DFT results

Formula	Symmetry	Method	Calculated electronic band gap [eV]
ordered Cs0.5K0.5Si	I4_1/acd, #142	DD-r2SCANH with spin-orbit coupling	2.22
GaTeI	Pnnm	an optimally tuned hybrid with spin-orbit coupling	2.94
ZnHfAsN	P4/nmm, #129	HSE06	0.87
KBa7Bi3Se3	R3	DD-r2SCANH with spin-orbit coupling	1.31
Ga2OSe2	R-3m, #166	HSE06	2.80
In2Zn3F8	C2/m, #12	HSE06	3.45
Be3SeS2	Cmc2_1, #36	HSE06	4.40
silicon diiodide	Pnma, #62	r2SCAN+rVV10	1.21
Al32SbN31	P-43m	HSE06	2.22
Fe3Cu2S10	P1, #1	r²SCAN	0.00
IrRh3Bi4SrBa7O20	P1, #1	r2SCAN+rVV10	0.31
WYN3	Pnma, #62	HSE06	3.09
Zn15SrS16	P3m1, #156	r2SCANh	3.22
SrBi2Se4	Pnma	HSE06 with spin-orbit coupling	1.09
ScNaSe2	R-3m, #166	HSE06	2.21
LiAsTeO6	R3, #146	HSE06	3.20